First-principles data

Formula  Space group  Case  Theory  Remark  Result  measured
TaW2MoS8  P3m1  +3% uniaxial strain along [1-100]  GFN1-xTB (tight binding)  doubtful: it relaxed to a cell whose proportions differ from the given one's by over 8%  theoretical band gap E_g 0.00 eV  -
β-RuTa  -  -  SCAN  -  DOS near E_F (about ±0.2 eV) 1.446 states/eV per atom; mean magnitude of the group velocity on the Fermi surface 3.515 10⁵ m/s  -
ordered Cd0.5Hg0.5Br2  #12  at the lattice parameters of CdHgCl4  PBE+D3(BJ)  doubtful  hole eff. mass (directional harmonic avg.) 0.750 m_e  -
LaB6  Pm-3m  -  DFT (PBE)  -  DOS near E_F (about ±0.2 eV) 0.126 states/eV per atom  -
Zn2SSe  P-4m2  -  WC  -  theoretical E_g^dir 1.508 eV  -
SbNbS4  #187  -  PBE+D3(BJ)  -  wavenumber of the lowest-lying optical phonon at the Brillouin zone centre (negative if imaginary) 24.66 cm⁻¹  -
NaCl-type gallium nitride  -  -  MACE-MPA-0 (machine-learned potential)  -  K_0 202 GPa  bulk modulus 208 GPa (NaCl type, high-pressure phase, equation-of-state fit, high-pressure X-ray diffraction)
Al5Ga2As7  #5  biaxially strained by +1.5% in the (100) plane  DFT (PBEsol)  -  unit-cell edge length a 12.57 angstrom; lattice constant b 5.766 angstrom; c-axis lattice parameter 9.129 angstrom; mass per unit volume 4.057 g cm⁻³; mean nearest-neighbor separation 2.471 angstrom; minimum first-shell distance around Ga 2.477 angstrom  -